{"formula": "N dangling-bond defect (Ga2Al back-bonded) in the near-interface region of the Al2O3/Al0.25Ga0.75N(0001) stack", "case": "1.3 Å deep in Al0.25Ga0.75N, interface 2, N-face (000-1) Al0.25Ga0.75N/Al2O3", "xc": "DFT (r2SCAN)", "remark": "one site in one model; shallow levels aren't counted", "stable defect charge at EF − EV = 0, with EV that of Al0.25Ga0.75N [e]": 0.00, "q(EF = E_CBM), Al0.25Ga0.75N [e]": -1}
{"formula": "N dangling bond bonded to two Ga and one Al, close to the interface of Si3N4 on polar Al0.25Ga0.75N faces", "case": "1.0 Å deep in Al0.25Ga0.75N, interface 2, N-face (000-1) Al0.25Ga0.75N/Si3N4", "xc": "hybrid DFT (HSE06)", "remark": "one site in one model; shallow levels aren't counted; the defect moves or rebonds away from this site", "stable defect charge at EF − EV = 0, with EV that of Al0.25Ga0.75N [e]": 1, "q(EF = E_CBM), Al0.25Ga0.75N [e]": -1}